Calculated properties

Formula & Space group & Theory & Remark & Calculated bandgap [eV] \\
\hline
WAlO₄ & #14 & hybrid DFT (HSE06) & doubtful: a missing or small moment may come from starting with too little spin, or none & 0.00 \\
CaZn₂GaSi & #119 & hybrid DFT (HSE06) & - & 0.00 \\
Hf₂ZrNbN₄ & #99 & DFT (PBEsol) & - & 0.00 \\
Sc2TaC2 & C2/c & hybrid DFT (HSE06) & - & 0.00 \\